Calculations on the (0 0 1) facet of NbGe2 (niobium digermanide) in I4/mmm, tetragonal (film 17.0 angstroms in thickness) with PBE yield a density of states within about 0.2 eV of the Fermi level of 0.320 states/eV per atom.
Calculations on a (001) film of W2Mo5 (about 10 Å thick ({411} on the underlying cubic axes), with Nb for the outermost Mo) with PBE yield a density of states within about 0.2 eV of the Fermi level of 0.856 states/eV per atom.
With AM05, we obtain for rutile-type ruthenium dioxide a density of states within about 0.2 eV of the Fermi level of 0.584 states/eV per atom.
Calculations on the (1 0 0) facet of Co2NiSi6 in I4/mmm, tetragonal (film 5.7 angstroms in thickness) with r²SCAN+rVV10 yield a density of states within about 0.2 eV of the Fermi level of 0.472 states/eV per atom.
Calculations on the (11-20) facet of TaNbC2 in P-6m2, hexagonal (film 4.5 angstroms in thickness) with r2SCAN yield a density of states within about 0.2 eV of the Fermi level of 0.539 states/eV per atom.
Calculations on VNbC2 in P-6m2 with PBE yield a density of states within about 0.2 eV of the Fermi level of 0.724 states/eV per atom, a mean Fermi velocity of 3.096 10⁵ m/s, a spin polarisation near the Fermi level of 3.52 % and a largest spin moment on one atom of 0.654 μB.
Calculations on the (11-20) facet of InGaTe2 in R-3m, rhombohedral (film 6.3 angstroms in thickness) with PBEsol yield a density of states within about 0.2 eV of the Fermi level of 0.304 states/eV per atom.
With PBEsol, we obtain for the (1 0 1) facet of MnSn2 (manganese distannide) in I4/mcm, tetragonal (film 8.2 angstroms in thickness) a density of states within about 0.2 eV of the Fermi level of 0.623 states/eV per atom, a spin polarisation near the Fermi level of -22.71 % and a largest spin moment on one atom of 2.657 μB.